First-principles data

copper [Fm-3m], cleavage along a (110) plane decorated with H interstitials, H areal density 2.77 nm⁻², i.e. 1 per 4 in-plane primitive cells, uncharged cell, interlayer spacing 1.26 Å at the cut / RPBE on rescaled r2SCAN geometries (remark: not checked against measurements) / relaxed work of separation W_sep (both surfaces combined) 2.40 J m-2